Compound  Space group  Case  Functional  Remark  Result
anatase titanium dioxide  -  vanadium-on-Ti substitution, q = -1, S = 1, near-C2v point group  DD-PBE0 on HSE06 geometries  -  net spin on all the O atoms 0.08 electrons; net spin on all the Ti atoms 0.18 electrons; net spin on all the V atoms 1.75 electrons
Fe_Mo+O_S complex, two substituents on neighbouring sites, in isolated free-standing monolayer 2H-MoS2  -  -  r2SCAN+rVV10  not checked against measurements  formation energy when neutral (from bcc Fe, O2 gas, bcc Mo and α-S) 2.15 eV
alpha-Al2O3  R-3c  interstitial Pt, net spin 0 μB at charge 0 and 1 μB at charge -1, in a metastable form at charge 0  DFT (r2SCAN)  one charge is never the lowest (negative U); such energies were too low in their lab check  vertical photoionization energy (electron release from charge -1) 3.10 eV; vertical emission energy if radiative (hole capture at charge -1) 4.05 eV
4H-silicon carbide  -  vacancy–C complex (V_Si–C_Si), on a hexagonal Si lattice site and a quasi-cubic Si lattice site, respectively, total spin moment 3 μB in the -1 charge state and 2 μB in the -2 charge state  DFT (r2SCAN)  the spin is unsure  mass-weighted displacement ΔQ between the charge states (-1/-2) 0.62 amu^½ Å; largest displacement of an atom between the charge states (-1/-2) 0.05 Å
gas-phase proton-transfer reaction Al(CH3O)(CH3)2 + CH3OH → Al(CH3O)2(CH3) + CH4  -  -  transition-state theory with Eckart tunneling on ωB97M-V//ωB97X-D3(BJ)  this method missed its lab check on rates; overstated, as the saddle lies below the reactants  log10 of the rate constant in cm³ molecule⁻¹ s⁻¹ (100 °C, high-pressure limit) -13.1; log10 of the rate constant in cm³ molecule⁻¹ s⁻¹ (200 °C, high-pressure limit) -13.4; log10 of the rate constant in cm³ molecule⁻¹ s⁻¹ (300 °C, high-pressure limit) -13.5; log10 of the rate constant in cm³ molecule⁻¹ s⁻¹ (400 °C, high-pressure limit) -13.6
reactant complex of the gas-phase oxidative addition Rh(hfac)(CO)2 + N2H4 → Rh(hfac)(NH2)2(CO)2  -  singlet; hfac: hexafluoroacetylacetonate  PBE0-D3(BJ)//ωB97X-D3(BJ)  not checked against measurements  enthalpy at 298 K relative to the separated reactants -31.0 kJ/mol
H-terminated Si(111)  -  reaction Cl(g) + H* → HCl(g) (abstraction by a radical) at a surface Si atom, 1.15 nm² supercell  rev-vdW-DF2//r2SCAN+rVV10  r2SCAN+rVV10 missed its lab check on barriers; a lower path may exist; a state is metallic, and so sensitive to the k-mesh; other bonds change too  transition-state energy (relative to the separated reactants) -1.03 eV; reverse barrier (from the adsorbed products) 0.34 eV
AbA BcB-stacked Janus bilayer WSSe (Se-W-S/S-W-Se)  -  8 GPa out-of-plane compression, bottom-to-top site notation, anions capitalized  HSE06 on r2SCAN+rVV10 geometries  not checked against measurements  valence band maximum relative to the vacuum above (at Γ) -4.533 eV; share of the valence band maximum on layer 1 from the bottom 46 %; share of the valence band maximum on layer 2 from the bottom 55 %; conduction band minimum relative to the vacuum above (at K) -3.519 eV; share of the conduction band minimum on layer 1 from the bottom 100 %; share of the conduction band minimum on layer 2 from the bottom 0.00 %
amorphous SiO2 surface with F at an areal density of 4.1 atoms/nm²  -  surface O atom (bonded to 2 Si, and to Hf of the adsorbate; 0.5 Å below the adsorbate-free surface's top heavy atom) beside intact adsorbed Hf(OMe)4, adsorption density 0.69 nm⁻²  HSE06 ΔSCF on r2SCAN+rVV10 geometries  its lab check passed, but had no case like this; one small patch, and a learned potential made the glass; the surface is metastable, as it has a lower form; at best metastable, as a reacted form is lower  core-level O 1s binding energy (from the vacuum level of the adsorbate-free surface, calibrated to one measured line) 538.56 eV; core-level O 1s binding-energy shift (relative to the substrate's own line) -0.25 eV
amorphous ternary oxide containing indium and zinc in a mole ratio of 2 to 1  -  O atom (neighbours In at 2.13 Å (which has 6 O), In at 2.17 Å (5 O), In at 2.18 Å (5 O), In at 2.24 Å (5 O)), no defects, quench #2, broadening = 1 eV, energy calibrated to expt. ZnO peak  r2SCAN with half a core hole  not checked against measurements; a learned potential made the glass  peak cross-section of the O K-edge absorption (1st of 3 peaks) 1.09 Mb; peak cross-section of the O K-edge absorption (2nd of 3 peaks) 0.97 Mb; peak cross-section of the O K-edge absorption (3rd of 3 peaks) 0.38 Mb
W at the Σ7 (321)[-111] symmetric tilt grain boundary in fcc Ir  -  substituting for Ir, 1.21 solute atoms per nm²  PBEsol + Landauer transport  the same calculation in r2SCAN missed its lab check on pure metals' clean boundaries; the solute hardly binds there; the solute's site lies off the boundary plane; may not be converged  specific resistance added to the clean boundary's 0.069 fΩ m²; specific resistance 0.792 fΩ m²; mean electron reflection probability 61.5 %; Landauer conductance per area 0.7768 ×10¹⁵ S/m²
clean β-Si3N4(0001) slab  -  Si atom (in Cl2Si; bonded to 2 Cl, and to 3 N of the surface) of the adsorbed product of the step SiCl3* → SiCl2* + Cl* (earlier: Si2Cl6 dissociates at its bond to SiCl3; SiCl3 = trichlorosilyl), adsorption density 0.67 nm⁻²  r2SCAN ΔSCF on r2SCAN+rVV10 geometries  not checked against measurements; the surface is metastable, as it has a lower form; the product may have lower forms  core-level Si 2p3/2 binding-energy shift (relative to Si bonded to 3 Cl and Si in gaseous Si2Cl6) -0.13 eV; initial-state part of the Si 2p3/2 shift (relative to Si bonded to 3 Cl and Si in gaseous Si2Cl6) 1.19 eV; final-state (screening) part of the Si 2p3/2 shift (relative to Si bonded to 3 Cl and Si in gaseous Si2Cl6) -1.32 eV
F interstitial in amorphous Ga-Zn-O (Ga:Zn = 1:2)  -  site where it relaxes to a fluoride ion in the -1 charge state, d(F–Zn) = 2.06, 2.12, 2.12 Å, EF = EC, μ_F = ½E(F2)  DFT (r2SCAN)  a learned potential made the glass; not checked against measurements; one site in one model  formation energy (charge -1) -3.64 eV
fluorine-passivated Si0.5Ge0.5(100)-2×1 surface with a single F bonded to every dimer atom  -  etch step (*Ge)(*Si)(*SiF)GeF + H(g) → (*Si)(*SiF)GeHF + *Ge• (H• breaking the Ge-Ge back bond), at a site with one Ge that starts bonded to F at 1.75, Si at 2.40, Si at 2.47 and Ge at 2.43 Å, whose 2.43 Å bond breaks, 1.22 nm² cell  r2SCAN+rVV10  one random arrangement of the alloy  change in the cell's outward dipole (with the products adsorbed, from the surface before the step) 0.16 e Å
RuTi  Pm-3m  C migration by the interstitial mechanism, at the highest saddle for diffusion in three dimensions, C next to 2 Ti and 2 Ru  DFT (r2SCAN)  rough, from a coarse k-mesh  relaxation volume 10.5 Å³
bare Mo(110)  -  C atom (in C10H9Ni; bonded to H, 2 C and Ni; one of 4 alike) of reacted NiCp2 (split into C10H9Ni (on Mo) and H (on Mo)), coverage 0.89 per nm²  r2SCAN+rVV10  other products may be lower  bond length C-H 1.08 Å; shortest bond length C-C 1.43 Å; longest bond length C-C 1.44 Å; bond length C-Ni 1.99 Å; height above the adsorbate-free surface's top heavy atom 3.2 Å
gaseous SbCl3(SMe2)  -  name: trichloro(dimethyl sulfide)antimony  ωB97X-D3(BJ)  -  Hirshfeld charge on the Sb atom 0.44 e; least positive Hirshfeld charge on one Cl atom -0.23 e; most positive Hirshfeld charge on one Cl atom -0.17 e; Hirshfeld charge on the dimethyl sulfide ligand 0.14 e
amorphous InGaZnO_x (In/Ga/Zn molar ratio 5/1/3)  -  O atom (bonded to 4 In at 2.07 to 2.46 Å), pristine, quenched model 5  HSE06 on r2SCAN geometries  such values missed their lab check; a learned potential made the glass  quadrupole coupling C_Q of ¹⁷O 2.12 MHz
gaseous Si(NCO)4  -  name: tetrakis(isocyanato)silane  binary-encounter-Bethe (BEB) theory on G0W0 levels//ωB97X-D3(BJ)  not checked against measurements  electron energy at the peak of the ionization cross section 92 eV
O transfer from adsorbed cyclo[CH(O)CH2CH2CHCHCH2CH2CH] to the Rh(100) surface to form adsorbed cod  -  cod: 1,5-cyclooctadiene  harmonic transition-state theory on r2SCAN+rVV10//rev-vdW-DF2  the same calculation in rev-vdW-DF2 missed its lab check on barriers  log10 of the forward rate constant in s⁻¹ (200 °C) 3.2; log10 of the forward rate constant in s⁻¹ (300 °C) 5.1; log10 of the forward rate constant in s⁻¹ (400 °C) 6.4; log10 of the backward rate constant in s⁻¹ (300 °C, per site at unit coverages) 0.8
decomposition of SiH2Cl2* to SiH2Cl* + Cl* over silicon-terminated Mo3Si(110) with preadsorbed iodine (5.9 atoms/nm²)  -  surface cell area 1.35 nm²  r2SCAN+rVV10//rev-vdW-DF2  the same calculation in rev-vdW-DF2 missed its lab check on clean surfaces' barriers; the saddle has no imaginary mode on a rigid slab; the layer rearranges into a higher form than its reference, and a lower one may exist; any barrier to entering the layer is left out; DFT didn't follow the whole path  energy of the transition state relative to the gas-phase reactant 1.71 eV
O-deficient site (V_O) with added F close to the a-HfO2/a-Al2O3 interface  -  in the amorphous Al2O3, 5.0 Å away from interface 1  HISS  one site in one model; not checked against measurements  binding energy (positive if bound) relative to a free F atom (Fermi level at the CBM of amorphous HfO2) 4.72 eV
free-standing (100) slab of polar orthorhombic (Pca21) ZrO2 with 6 cation layers  -  1×2 surface cell, polar axis c, bare, 2 Ga on the Zr sublattice and 1 O vacancy per 51 Å² cell, defects in the middle layers  LDA on r2SCAN+rVV10 geometries  not checked against measurements; the doped film is only metastable  solution energy (taking up β-Ga2O3 and giving off monoclinic ZrO2) 0.985 eV per Ga; magnitude of the change on doping in the vacuum-level step 0.63 eV
Ta2C  P-3m1  Y migration by the vacancy mechanism, on Ta's site, paired with a vacancy of Ta  DFT (r2SCAN)  not checked against measurements  solute-vacancy binding energy (positive if they attract) 1.11 eV
amorphous InGaZnO_x (In/Ga/Zn molar ratio 2/1/1)  -  O atom (neighbours Zn at 1.96 Å (which has 4 O), In at 2.12 Å (6 O), In at 2.22 Å (6 O), In at 2.32 Å (5 O); 2.15 Å from the defect) at an O vacancy (charge 0; the missing O was bonded to 3 In and 1 Zn; nearest metals In at 1.8 Å, Zn at 2.1 Å, In at 2.3 Å, In at 2.3 Å and Ga at 3.3 Å)  r2SCAN ΔSCF  not checked against measurements; a learned potential made the glass  core-level O 1s binding-energy shift (relative to its element's mean in the defect-free film) -0.43 eV
gas-phase proton-transfer reaction WO2(OH)Cl + H2O → WO2(OH)2 + HCl  -  -  PBE0-D3(BJ)//ωB97X-D3(BJ)  the same calculation in ωB97M-V missed its lab check on transition metals' reaction enthalpies  reaction enthalpy at 298 K 21.2 kJ/mol
AlSb  F-43m  Cu on Al's site, in the growth that favours it most, with chemical potentials relative to the elements of -0.11 eV for Cu and -0.48 eV for Al  r2SCAN+rVV10 with HSE06 band edges  not checked against measurements  formation energy with Fermi level at valence band top (charge -1) 2.10 eV; formation energy with Fermi level at valence band top (charge -2) 2.94 eV; formation energy with Fermi level in mid gap 1.19 eV
Hf2Si2O5N2 in non-crystalline form  -  one Ar atom, at one cell's bottleneck, in a ring of 4 Hf, 1 Si and 5 O atoms, centred 1.85 Å from the nearest atom of the undisturbed glass, closest contact Ar to Hf 2.42 Å  transition-state theory on r2SCAN+rVV10  not checked against measurements; a learned potential made the glass; bonds of the glass change; uncertain by an order of magnitude or more; a real film may be far more permeable  log10 of the permeability in mol/(m s Pa) (that cell's, dilute gas, 25 °C) -88.5; log10 of the permeability in mol/(m s Pa) (that cell's, dilute gas, 200 °C) -61.0; log10 of the permeability in mol/(m s Pa) (that cell's, dilute gas, 400 °C) -47.1; log10 of the permeability in mol/(m s Pa) (that cell's, dilute gas, 900 °C) -33.0
C-type yttrium oxide  -  N–N complex (N_O–N_O), charge -1, spin 1/2, about C2 symmetry, nucleus: Y with 5 O at 2.25 to 2.35 Å and 1 N at 2.35 Å, 2.35 Å from the atom with the most spin, mean of 2 alike  DD-PBE0 on HSE06 geometries  this charge is never the stable one  net spin on the atom (in its Voronoi cell) 0.027 electrons
amorphous InGaZnO_x (In/Ga/Zn molar ratio 3/2/1)  -  O atom (neighbours Ga at 1.84 Å (which has 4 O), Ga at 1.88 Å (4 O), Zn at 2.00 Å (5 O)), pristine, quenched model 8  DFT (r2SCAN)  not checked against measurements; a learned potential made the glass  initial-state O 1s binding-energy shift (relative to its element's mean in the defect-free film) 0.09 eV
the reaction Hf(HN(CH3)2)(N(CH3)2)2(NH2)* → Hf(N(CH3)2)2(NH2)* + HN(CH3)2* on Hf/N-terminated HfN(100)  -  -  harmonic transition-state theory on optB88-vdW//rev-vdW-DF2  the same calculation in rev-vdW-DF2 missed its lab check on barriers; the barrier may be far too high, as the top wasn't joined to the reactant; no saddle, as the path falls straight to the products  log10 of the forward rate constant in s⁻¹ (200 °C) 7.0; log10 of the forward rate constant in s⁻¹ (300 °C) 8.3; log10 of the forward rate constant in s⁻¹ (400 °C) 9.3; log10 of the backward rate constant in s⁻¹ (300 °C, per site at unit coverages) 7.5
monoclinic gallium oxide  -  vacancy–Ca complex (V_Ga–Ca_Ga), 4-fold O-coordinated Ga site (mean distance 1.84 Å) and 6-fold O-coordinated Ga site (mean distance 2.00 Å), total magnetic moment 0 μB for q = -2 and 1 μB for q = -3, metastable configuration for q = -2  DD-r2SCAN  one charge is never the lowest (negative U); may be a broken-symmetry spin state; the pair isn't bound at some charges; an unsure charge correction; the carrier's state changes on the way, so the curve is extrapolated; from an extrapolated curve; such barriers missed their lab check, and real ones can be far lower  classical capture barrier from the configuration-coordinate curves (electron capture at charge -2) 0.44 eV